DFT results

β-silver gallium oxide, biaxially strained by +1% in the (100) plane, cell otherwise fixed by DFT-PBEsol (remark: doubtful: the gap is so narrow that the bands may be inverted) => electron effective mass 0.19 m_e